{"formula": "Rb2I2BrCl3", "sg": "R3m", "xc": "PBEsol", "polycrystalline P-wave velocity [km/s]": 2.111, "shear sound speed (polycrystalline) [km/s]": 1.070, "Debye temperature (elastic) [K]": 110.7}
{"formula": "NaCd2GaSe3S", "sg": "Cm", "xc": "PBEsol", "polycrystalline P-wave velocity [km/s]": 3.625, "shear sound speed (polycrystalline) [km/s]": 1.675, "Debye temperature (elastic) [K]": 188.8}
{"formula": "ordered Sn2Te0.5S2.5", "sg": "Cm", "xc": "r²SCAN+rVV10", "bulk modulus K [GPa]": 35}
{"formula": "LaCo2B2", "sg": "I4/mmm", "case": "(001) biaxial strain, ε = -1%", "xc": "MACE-MPA-0 (machine-learned potential)", "remark": "without LO-TO splitting", "ω_max(Γ) [cm⁻¹]": 563}